DFT results

According to r²SCAN, a hydrogen–hydrogen defect pair (H(i)–H(i)) in tungstenite (WS2) (space group P63/mmc, #194) (2H polytype, at the measured lattice, charge 0, C2h symmetry, local vibrational mode: the highest of 5, mainly a stretch of H-H) has a harmonic wavenumber of 4147 cm-1 and a harmonic wavenumber (D in place of H at both of the defect's H) of 2933 cm-1.
At the GGA-PBEsol level, the band of the Ge-H stretch of GeH bonded to Ge and two Si (one mode per cell) at the reacting site after the step SnH4(g) → SnH3* + H* (at the two atoms of one dimer (bare Ge and bare Ge)) on otherwise H-covered Si(001)-2×1 (2.4 nm² cell) (remark: the product may have lower forms) shows a harmonic wavenumber of 2009 cm-1.